DFT results

YNiSi₃ (space group #65) by r2SCAN → reflectance (450 nm) 51 %, reflectance (550 nm) 51 %, reflectance (633 nm) 51 %, reflectance (650 nm) 50 %
Fe₂Co (space group #63) by r2SCAN → reflectance (450 nm) 50 %, reflectance (550 nm) 52 %, reflectance (633 nm) 54 %, reflectance (650 nm) 54 %
TiGa₆ (space group #194) by r2SCAN → reflectance (450 nm) 61 %, reflectance (550 nm) 63 %, reflectance (633 nm) 61 %, reflectance (650 nm) 61 %
YRu₂ (space group #227) by r2SCAN → reflectance (450 nm) 72 %, reflectance (550 nm) 71 %, reflectance (633 nm) 76 %, reflectance (650 nm) 75 %